First-principles data

* PtTi2ScN (space group I4/mcm): r²SCAN Sc-3d N(E_F) per eV per Sc atom 0.25, Ti-3d N(E_F) per eV per Ti atom 0.49, Pt-5d N(E_F) per eV per Pt atom 0.11, N-2p N(E_F) per eV per N atom 0.024
* PdYb (space group Pnma): r²SCAN Yb-5d N(E_F) per eV per Yb atom 0.30, Yb-4f N(E_F) per eV per Yb atom 3.64, Pd-4d N(E_F) per eV per Pd atom 0.11
* Pd4CaBa2Sb3 (space group P-4m2): r2SCAN+rVV10 Ba-5d N(E_F) per eV per Ba atom 0.51, Ca-3d N(E_F) per eV per Ca atom 0.21, Pd-4d N(E_F) per eV per Pd atom 0.31, Sb-5s N(E_F) per eV per Sb atom 0.035, Sb-5p N(E_F) per eV per Sb atom 0.55
* Rh5MnTi6 (space group Cmmm): r²SCAN Ti-3d N(E_F) per eV per Ti atom 1.11, Mn-3d N(E_F) per eV per Mn atom 0.62, Rh-4d N(E_F) per eV per Rh atom 0.69